Calculated properties

Zr3GeAs (Cmcm) by vdW-DF2 -> enthalpy of formation -0.60 eV per atom